First-principles data

optB88-vdW//rev-vdW-DF2 gives Mo(PhEt)2 adsorbed on Mo(110) precovered with 1.1 PhEt per nm² (1.75 nm² cell, PhEt: ethylbenzene) (remark: the same calculation in rev-vdW-DF2 missed its lab check on clean surfaces) a ΔE_ads (negative for stable adsorption) of -1.81 eV and a change in adsorbate binding energy from the clean surface (positive = weakened, negative = strengthened) of 0.30 eV. ωB97M-V/SMD//B3LYP-D4 gives the aqueous cleavage of the Si-H bond of Si(SiH3)3-H (a cluster model of silicon) by F⁻ (3 further explicit waters, etchant at 1 mol/L, direct path with no adduct) (remark: this method missed its lab check) a Gibbs energy change ΔG for forming the prereaction complex from the separated reactants at 25 °C of 30.3 kJ/mol, an activation free energy ΔG‡ for Si–H scission with Si–F bond formation and H transfer at 25 °C (referenced to infinitely separated reactants) of 129.8 kJ/mol and a Gibbs energy ΔG of the post-reactive complex relative to the reactants at infinite separation (25 °C) of 2.9 kJ/mol. ωB97M-V/SMD//B3LYP-D4 predicts that the GeF3-SiH3 + CH3C(O)OOH reaction in water (Ge-Si bond oxidation, cluster model of SiGe) (3 extra explicit H2O, [etchant] = 1 M, multistep oxidation pathway) (remark: this method missed its lab check) has a Gibbs energy change ΔG for forming the prereaction complex from the separated reactants at 25 °C of 18.6 kJ/mol, a Gibbs energy of the first transition state relative to the separated reactants (Si-O forms, Ge-Si breaks and H transfer, 25 °C) of 28.6 kJ/mol, a ΔG(separated reactants → intermediate) for bond cleavage without replacement at 25 °C of -58.9 kJ/mol, a Gibbs energy of the second transition state relative to the separated reactants (2 Ge-O bonds form, O-O breaks and 2 H transfers, 25 °C) of 19.0 kJ/mol and a Gibbs energy ΔG of the post-reactive complex relative to the reactants at infinite separation (25 °C) of -457.6 kJ/mol. r2SCAN meta-GGA predicts that an In atom (with a share of the trapped electrons; neighbours O at 2.18, 2.19, 2.25, 2.26 and 2.63 Å; nearest metal In at 2.81 Å; 2.8 Å from the defect) at interstitial H (charge -1; as a hydroxyl; nearest metals In at 2.5 Å, Zn at 2.7 Å, In at 2.7 Å, In at 2.8 Å and In at 3.1 Å) in amorphous oxide with a metal composition of In:Ga:Zn = 3:1:1 (remark: a learned potential made the glass; it may ionize in a larger cell; metals trap two of the electrons, and in HSE06 such forms are almost never as stable as charge +1; includes a lasting rearrangement of the glass) has a defect-induced increase in the s-electron population of the atom's sphere of 0.09. HSE06 hybrid DFT gives Ir7 Sc4 Si6 [Im-3m, #229] (geometry optimized at the r²SCAN level) a vF (Fermi-surface average) of 4.16 ×10⁵ m/s. r2SCAN meta-GGA predicts that an O atom (bonded to 4 In; 3.76 Å from the defect) at interstitial H (charge +1; as a hydroxyl; nearest metals Zn at 2.5 Å, In at 2.7 Å, In at 2.8 Å, In at 3.2 Å and In at 3.2 Å) in amorphous oxide with a metal composition of In:Ga:Zn = 2:1:1 (remark: such values missed their lab check; a learned potential made the glass) has an oxygen-17 quadrupolar coupling C_Q of 3.59 MHz and an EFG asymmetry parameter η of 0.50. harmonic transition-state theory on rev-vdW-DF2 predicts that the decomposition of surface-bound RhO(CH2CHCH2) to surface-bound Rh(CH2CHCH2) and oxygen adatom on Rh(211) (remark: this method missed its lab check on barriers) has a log10 k_fwd (s⁻¹) at 200 °C of 8.1, a log10 k_fwd (s⁻¹) at 300 °C of 9.0, a log10 k_fwd (s⁻¹) at 400 °C of 9.7 and a log10(k_rev/s⁻¹) at 300 °C, per site at unit coverages of 7.4. RPBE at r²SCAN's lattice gives the complex formed by a S atom occupying an As lattice site and a Si atom occupying an As lattice site in zinc-blende GaAs (charge 0, Cs symmetry, local vibrational mode: the 3rd highest of 3, mainly a stretch of Ga-Si) an ω_harm (64-site cell, 1 k-point) of 385 cm-1. transition-state theory on rev-vdW-DF2//r²SCAN+rVV10 predicts that the reaction C2H5S* + H* → EtSH at a full inhibitor layer of ethanethiol (bound by EtSH + OH* → C2H5S* + H2O; 4.5 per nm²) on amorphous Al2O3 with 7.2 OH/nm² (1.11 nm² surface unit cell) (remark: r2SCAN+rVV10 missed its lab check on layers' densities and losses; an unconfirmed saddle; one patch of a glass that a learned potential made; the slab has a lower form; with estimated vibrations) has a log₁₀ of the net reaction rate per surface site (s⁻¹) at 150 °C, side reactions ignored of -3.4, a log₁₀ of the net reaction rate per surface site (s⁻¹) at 250 °C, side reactions ignored of 0.6, a log₁₀ of the net reaction rate per surface site (s⁻¹) at 350 °C, side reactions ignored of 3.2 and a log₁₀ of the net reaction rate per surface site (s⁻¹) at 450 °C, side reactions ignored of 5.1. r²SCAN+rVV10 predicts that (Al, P) co-doped TiO2 in the α-PbO2 structure (1 Al and 1 P on Ti sites per 8 f.u.) (relaxed to zero stress, lowest-energy configuration sampled) (remark: this method missed its lab check; these methods wrongly put other TiO2 phases below rutile; the α-PbO2-type cell's phonons weren't tested) has a ΔE vs. rutile of -16.5 meV per formula unit. r²SCAN+rVV10 gives the reaction HfCp(NMe2)3 → C11H22HfN3* + H* (by C-H scission; HfCp(NMe2)3 = (cyclopentadienyl)tris(dimethylamido)hafnium) at a full inhibitor layer of HCOOH (bound by HCOOH → CHO2* + ½ H2; 7.4 per nm²) on pristine W(110) (1.48 nm² surface unit cell) (remark: the inhibitors move aside, over an unknown barrier) a partial charge of the reacting W atom at the transition state from Bader analysis of 0.18 e, a partial charge of the reacting C atom at the transition state from Bader analysis of 0.57 e and a partial charge of the reacting H atom at the transition state from Bader analysis of -0.22 e. DD-r²SCAN predicts that a vanadium atom occupying a Ga lattice site in Ga1 In1 O4 Zn1 [P2/m, #10] (cation-ordered cell, M = 0 μB at charge +2, M = 1 μB at charge +1) (remark: such values missed their lab check) has an E_rel (q = +2, from the q = +1 geometry) of 1.18 eV, a Huang-Rhys parameter for charge state +2, from the relaxed geometry of charge state +1 of 28, a 1D effective phonon energy ħΩ, charge +2, +2/+1 CCD of 37 meV, an E_rel (q = +1, from the q = +2 geometry) of 1.30 eV, a Huang-Rhys parameter for charge state +1, from the relaxed geometry of charge state +2 of 33 and a 1D effective phonon energy ħΩ, charge +1, +2/+1 CCD of 35 meV. B2GP-PLYP-D3(BJ)//ωB97X-D3(BJ) predicts that the gas-phase dissociative electron attachment e⁻ + MgCl(OEt) → MgCl⁻ + OEt (remark: not checked against measurements; a structure keeps a stray imaginary mode) has a reaction threshold energy from thermochemistry at 0 K of 2.55 eV. HSE06 on r²SCAN geometries gives an O atom (bonded to 4 In at 2.07 to 2.47 Å) in amorphous oxide with a metal composition of In:Ga:Zn = 2:2:1 (defect-free, melt-quenched sample 1) (remark: such values missed their lab check; a learned potential made the glass; the sign means little, as η is near 1) an oxygen-17 quadrupolar coupling C_Q of 3.62 MHz. RPBE + transition-state theory with a kT/h prefactor gives a near-interface Si dangling bond with two O and one Si back-bonds at SiO2 on Si(110) (1.4 Å into the amorphous SiO2 from interface 1, total charge 0, reaction: Si• + HCl → Si-Cl + H) (remark: one path at one site in one model; not checked against measurements) a log10 kf (kf in s⁻¹, ZPE-corrected) at 125 °C of 8.3, a log10 kf (kf in s⁻¹, ZPE-corrected) at 400 °C of 10.4, a log10 of the backward rate constant in s⁻¹, including ZPE correction, at 125 °C of 8.0 and a log10 of the backward rate constant in s⁻¹, including ZPE correction, at 400 °C of 10.3. r²SCAN+rVV10 on rescaled rev-vdW-DF2 geometries predicts that the θ-CuAl2(001) slab with one Si atom substituted at the Cu site 1.0 Å below its Al-terminated surface (remark: the same calculation in rev-vdW-DF2 missed its lab check on pure metals; reference state: run without spin, though it may be magnetic) has a seg. energy (ref. like site at depth 3.5 Å, negative favors this site) of -0.28 eV.